Simulation summary

Al₂O₃(0001) [R-3c]/PbS(111) [Fm-3m] interface
functional: r2SCAN+rVV10 with HSE06 band edges
valence offset (film less substrate): -3.99 eV

Pt2Ga3 on In2AsP(110)
functional: r2SCAN with HSE06 band edges
remark: this method failed its lab check
electron barrier: 0.05 eV
hole barrier: 0.71 eV

SrRuO₃(100) [Pnma] on top of Cu₃VS₄(110) [P-43m]
functional: r2SCAN+rVV10
shortest distance across: 1.93 Å
interface dipole: -0.89 eV

InSb(100) [F-43m]/Y₂SiO₅(10-1) [C2/c] interface
functional: r2SCAN+rVV10 with HSE06 band edges
valence offset (film less substrate): 4.10 eV
conduction offset (film less substrate): -2.37 eV